DFT results

[GGA-PBEsol] CaHfN2 [I-42d]: lowest q = 0 optical phonon frequency ν_opt (minus sign if imaginary) = 167.1 cm⁻¹, one-third of the trace of the high-frequency dielectric tensor = 5.923, static refractive index n(0) averaged over directions = 2.434, birefringence Δn (ne − no) = 0.050
[PET-MAD-S 1.6 (machine-learned potential)] Cd2Mg3S2Te3 [R3m]: lowest q = 0 optical phonon frequency ν_opt (minus sign if imaginary) = 24.51 cm⁻¹
[PET-OMat-S (machine-learned potential)] BaMgZrSe4 [P4/nbm], +1.6% biaxial strain in the (001) plane: lowest q = 0 optical phonon frequency ν_opt (minus sign if imaginary) = 35.71 cm⁻¹
[MACE-MPA-0 (machine-learned potential)] RhCu2Mg3 [P4/mmm]: lowest q = 0 optical phonon frequency ν_opt (minus sign if imaginary) = 97.82 cm⁻¹
[HSE] BaCuSn3 [I4mm], under biaxial strain of +1% in the (100) plane: lowest q = 0 optical phonon frequency ν_opt (minus sign if imaginary) = 63.35 cm⁻¹
[PET-MAD-S 1.6+D3(BJ) (machine-learned potential)] cinnabar-phase cadmium telluride, under uniaxial strain of +1% in the [1-100] direction: lowest q = 0 optical phonon frequency ν_opt (minus sign if imaginary) = 24.20 cm⁻¹
[vdW-DF3-opt2] ordered Cs0.5Rb0.5HCl2 [I422]: lowest q = 0 optical phonon frequency ν_opt (minus sign if imaginary) = 32.97 cm⁻¹
[HISS] VGeO4 [I-4], under uniaxial strain of -2% in the [001] direction: lowest q = 0 optical phonon frequency ν_opt (minus sign if imaginary) = 126.7 cm⁻¹
[PET-OMAD-S (machine-learned potential)] GaAl5N4P2 [P3m1]: lowest q = 0 optical phonon frequency ν_opt (minus sign if imaginary) = 63.62 cm⁻¹
[GGA-PBEsol] Sr2CaO3 [P-3m1]: lowest q = 0 optical phonon frequency ν_opt (minus sign if imaginary) = 99.19 cm⁻¹, one-third of the trace of the high-frequency dielectric tensor = 3.895, directionally averaged lattice thermal conductivity κL at 300 K = 6.938 W/(m K), in-plane (⊥ c) lattice thermal conductivity at 300 K = 7.010 W/(m K), c-axis lattice thermal conductivity at 300 K = 6.795 W/(m K), mean κ_lat of the monoisotopic crystal at T = 300 K = 6.962 W/(m K)
[rVV10] NbPt2S2Se4 [P3m1]: lowest q = 0 optical phonon frequency ν_opt (minus sign if imaginary) = 22.61 cm⁻¹
[PET-OMat-S+D3(BJ) (machine-learned potential)] 1T-hafnium disulfide, under biaxial strain of +1.5% in the (0001) plane: lowest q = 0 optical phonon frequency ν_opt (minus sign if imaginary) = 141.0 cm⁻¹
[SevenNet-0 (machine-learned potential)] Nb3Al5 [Cmmm] (remark: doubtful: it relaxed to a cell whose proportions differ from the given one's by over 8%): lowest q = 0 optical phonon frequency ν_opt (minus sign if imaginary) = 80.45 cm⁻¹
[HSE] Ni3Rh [Pm-3m]: lowest q = 0 optical phonon frequency ν_opt (minus sign if imaginary) = 208.7 cm⁻¹
[r²SCAN] Sr2BeAs2 [Cmc21]: lowest q = 0 optical phonon frequency ν_opt (minus sign if imaginary) = 66.81 cm⁻¹
[SevenNet-0 (machine-learned potential)] YInF6 [Fm-3m]: lowest q = 0 optical phonon frequency ν_opt (minus sign if imaginary) = -27.82 cm⁻¹